Computed values

## Cs2CaSi4 (P21/m)
r²SCAN results
atomic volume: 32.3 Å³/atom

## Sn2C3Cl4 (P-3m1)
r²SCAN+rVV10 results
calculated band gap E_g: 0.00 eV

## BiSeBr (Pnma)
r²SCAN+rVV10 results
atomic volume: 29.8 Å³/atom

## FeSnF6 (P-1)
r²SCAN+U results
largest atomic magnetic moment: 3.49 Bohr magnetons
magnetization: 0.00 T
energetic preference for ferromagnetism over the lowest-lying alternative ordering: -1 meV per magnetic atom